H at a subsurface interstitial site of Pd(100), 1.6 H atoms/nm², lowest-energy site 2.15–4.3 Å below the surface by rev-vdW-DF2 → lowest of three vibrational eigenfrequencies with only the H atom free to move 313 1/cm, H vibrational frequency (second highest of three modes, frozen lattice) 331 1/cm, H local vibrational mode (LVM) frequency, highest of three, host frozen 334 1/cm
w-Al₀.₆₇Sc₀.₃₃N:Lu with Lu at 4.17% of cation sites, zero pressure, single Al₃₀Sc₁₆Lu₂N₄₈ SQS realization, lowest switching path found with all atoms free to move independently, 48 f.u. by PBEsol (remark: not checked against measurements) → switching barrier Eb 55.6 meV per formula unit
Pd3Bi in Pmma, r2SCAN structure, axes c < b < a by PBEsol + Boltzmann transport with a constant mean free path (remark: not checked against measurements) → transverse orbital magnetoresistance Δρ/ρ at Bλ = 100 T nm (averaged over three axes) 2.3 %, transverse orbital magnetoresistance Δρ/ρ at Bλ = 1000 T nm (averaged over three axes) 50 %, longitudinal orbital MR (three-axis average, field × mean free path = 100 T nm) 1.2 %, longitudinal orbital MR (three-axis average, field × mean free path = 1000 T nm) 16 %
Zn at the (11-22)[1-100] symmetric tilt grain boundary in hcp Ru, 1.06 solute atoms per nm² by RPBE (remark: the same calculation in r2SCAN missed its lab check) → lowest segregation energy E_seg,min with respect to the most stable solute site in bulk Ru (negative if bound) -0.35 eV